DFT results

BiScTeO6 (P-31c), (0001) surface by DFT-r2SCAN (remark: may be polar) -> surface energy 1.90 J/m²
hexagonal lithium strontium phosphate (#173), (10-10)-oriented surface by DFT-r2SCAN -> surface energy 0.80 J/m²
monoclinic NiCoSi (#12), (310)-oriented surface by DFT-r2SCAN -> surface energy 1.83 J/m²
monoclinic Bi6Mg5CaBa3 (#8), (401)-oriented surface by DFT-r2SCAN -> surface energy 0.45 J/m²
orthorhombic CuAsSe (#62), (201)-oriented surface by DFT-r2SCAN -> surface energy 0.44 J/m²
orthorhombic ordered GaTiTa0.5Nb0.5O6 (#35), (010)-oriented surface by r²SCAN+rVV10 -> surface energy 1.26 J/m²
monoclinic PtCo2Cs2Te6 (#14), (100)-oriented surface, ISPIN = 1 by DFT-PBEsol -> surface energy 0.18 J/m²
triclinic MoNaO2 (#2), (10-1)-oriented surface by DFT-r2SCAN -> surface energy 1.51 J/m²
hexagonal Cd3Pd2La (#191), (21-30)-oriented surface by DFT-r2SCAN -> surface energy 0.92 J/m²
hexagonal Re2C (#194), (20-21)-oriented surface by r²SCAN+rVV10 -> surface energy 3.34 J/m²
orthorhombic PtNiCo (#44), (110)-oriented surface by DFT-r2SCAN -> surface energy 1.89 J/m²
tetragonal PdCaSi3 (#107), (101)-oriented surface by DFT-PBEsol -> surface energy 1.11 J/m²
monoclinic GeSiB5 (#8), (10-1)-oriented surface by r²SCAN+rVV10 (remark: may be polar) -> surface energy 2.37 J/m²
orthorhombic Mg2LaLi (#63), (130)-oriented surface by DFT-r2SCAN -> surface energy 0.77 J/m²
rhombohedral ordered CsRb1.5K0.5TaO4 (#146), (02-21)-oriented surface by DFT-r2SCAN -> surface energy 0.27 J/m²
trigonal GaBeAsTe (#156), (11-21)-oriented surface by r²SCAN+rVV10 (remark: may be polar) -> surface energy 0.83 J/m²
orthorhombic IrNiNb (#62), (011)-oriented surface, ISPIN = 1 by DFT-r2SCAN -> surface energy 2.50 J/m²
cubic GaMg3O (#221), (210)-oriented surface by DFT-PBEsol -> surface energy 0.93 J/m²
cubic CuTe3 (#229), (210)-oriented surface by r²SCAN+rVV10 (remark: perhaps lowered by a distortion) -> surface energy 0.32 J/m²
orthorhombic hafnium oxide (#60), (120)-oriented surface by DFT-r2SCAN -> surface energy 1.57 J/m²
Cs6CdIn6Sn6 (R-3), (10-11) surface by DFT-r2SCAN -> surface energy 0.17 J/m²
hexagonal AlTlO3 (#194), (10-11)-oriented surface by DFT-r2SCAN -> surface energy 0.89 J/m²
rhombohedral IrReY2BaH12 (#160), (01-15)-oriented surface by DFT-r2SCAN (remark: may be polar) -> surface energy 0.53 J/m²
tetragonal SrBa4O4 (#87), (101)-oriented surface by DFT-r2SCAN -> surface energy 0.21 J/m²
Ge3SbTe2 (P-3m1), (01-13) surface by r²SCAN+rVV10 -> surface energy 0.42 J/m²
kesterite SnZnAg2Te4, (103)-oriented surface by DFT-r2SCAN -> surface energy 0.36 J/m²
rhombohedral BiCu3La3As3 (#161), (02-21)-oriented surface by DFT-r2SCAN (remark: may be polar) -> surface energy 0.91 J/m²
NaSrAlTiO5 (C2), (1-10) surface, another cut by DFT-r2SCAN (remark: may be polar) -> surface energy 1.41 J/m²
orthorhombic PdSrO3 (#62), (100)-oriented surface by r²SCAN+rVV10 -> surface energy 1.49 J/m²
monoclinic Sr4Ge3N2 (#11), (100)-oriented surface by r²SCAN+rVV10 -> surface energy 0.79 J/m²
monoclinic SnLi2S3 (#12), (10-1)-oriented surface by r²SCAN+rVV10 -> surface energy 0.50 J/m²
monoclinic B3O2F5 (#4), (001)-oriented surface by DFT-r2SCAN -> surface energy 0.03 J/m²